Calculated properties

AgAlTiSe₄ in I4̄ / DFT-HSE06 / density 4.431 g/cm³ / mean distance to the nearest neighbour 2.432 Å / lattice constant a 5.908 Å / lattice constant c 10.71 Å / mean distance from the Ti site to its 4 nearest neighbours 2.393 Å
NaGaTe2 in P-4m2, -0.5% biaxial strain in the (001) plane / PBE0 / onset of strong absorption (10 per μm) 3.581 eV / reflectance at 589 nm 19.25 % / refractive index at 589 nm 2.559 / extinction coefficient at 589 nm 0.104 / refractive index at 193 nm 2.553 / extinction coefficient at 193 nm 1.646